| Formula | Symmetry | Method | Remark | E_mix (ref. Cu2CdGeSe2Te2 and Cu2CdGeS2Te2, both Fmm2) [meV per atom] |
|---|---|---|---|---|
| Cu2CdGeSeSTe2 | Cm | LDA | doubtful: it includes the strain energy of another functional's geometry | -1.946 |